Computed values

Compound; Space group; System; Functional; Remark; Bulk modulus K [GPa]; experiment
Ti-Ni-Pt compound TiNi2Pt; P4/mmm; -; DFT-PBEsol; -; 232; -
WTe3 (tungsten telluride); Cmcm; -; rVV10; -; 44; -
MnCu4Hg5; P4/mmm; -; PET-OMat-S (machine-learned potential); -; 86; -
VMoP2 (vanadium molybdenum phosphide); P63/mmc; -; DFT (r2SCAN); -; 203; -
UPtP2 (uranium platinum phosphide); P4/nmm; -; DFT-PBEsol; -; 166; -
HgAsP; P3m1; -; DFT-PBEsol; -; 23; -
HfSn3SSe7; P3m1; -; rVV10; -; 35; -
C5H5NSe3; P-1; -; r2SCAN+D3(BJ); -; 11; -
C16H22Br6F2N2Pb; P-1; -; SevenNet-l3i5+D3(BJ) (machine-learned potential); -; 13; -
ordered AlP0.5As0.5; P-3m1; -; PET-OMat-S (machine-learned potential); -; 83; -
silver dicyanamide; Cmcm; -; PET-MAD-S 1.6+D3(BJ) (machine-learned potential); -; 23; -
NbMn2Te6 (niobium manganese telluride); C2/m; -; rVV10; -; 30; -
NbMo; Pm-3m; -; PET-OMAD-S (machine-learned potential); -; 201; -
Hf3Nb2C3N2; I4/mmm; -; DFT-PBEsol; -; 284; -
sodium chromium disulfide; P-3m1; -; DFT-PBEsol; -; 65; -
LaSi3 (lanthanum silicide); Pm-3m; -; DFT (LDA); -; 88; -
LiBaTeF; P4/nmm; -; PET-MAD-S 1.6+D3(BJ) (machine-learned potential); -; 40; -
V-Cu compound VCu; Pm-3m; on the lattice of VRu; DFT (r2SCAN); -; 145; -
1T-niobium diselenide; P-3m1; -; vdW-DF3-opt2; -; 45; NbSe2 (P63/mmc): bulk modulus 41 GPa
HfFe2Ge (hafnium iron germanide); Fm-3m; -; DFT (LDA); -; 236; -
Fe-Au compound FeAu5; Cmmm; -; PET-OMat-S (machine-learned potential); not the ground state; 133; -
YS2; C2/m; -; hybrid DFT (HSE06); -; 75; -
BeZn4Te5 (beryllium zinc telluride); I-4; -; DFT-PBEsol; -; 52; -
Li-Hf-Pd compound LiHfPd2; Fm-3m; on the lattice of MgHfPd2; DFT-PBEsol; -; 97; -
Ca-Pd-Sn compound CaPdSn; P21/c; -; DFT-PBEsol; -; 54; -
Y6Al3O2; I4/mmm; -; DFT (r2SCAN); -; 69; -
Ba4Hf3O10 (barium hafnium oxide); I4/mmm; -; DFT-PBEsol; -; 147; -
Ba6ZrO8 (barium zirconium oxide); Fm-3m; -; SevenNet-l3i5 (machine-learned potential); -; 71; -
BaSrSbBr; R3m; -; DFT (r2SCAN); -; 23; -
In2PbZrO6 (indium lead zirconium oxide); R3; -; SevenNet-l3i5+D3(BJ) (machine-learned potential); -; 127; -
Cd5MgS5Te; P3m1; -; MACE-MPA-0 (machine-learned potential); -; 46; -
Ca-Li-Ga compound CaLiGa3; I-4m2; on the lattice of CaZnGa3; DFT-PBEsol; -; 55; -